DFT results

compound	system	theory	remark	stable charge across the gap of orthorhombic Hf0.5Zr0.5O2 [e]
O vacancy with added 2 F near the interface of orthorhombic Hf0.5Zr0.5O2(100) on amorphous SiO2	0.7 Å into the orthorhombic Hf0.5Zr0.5O2 from interface 1	HISS	one site in one model; shallow levels aren't counted	0.00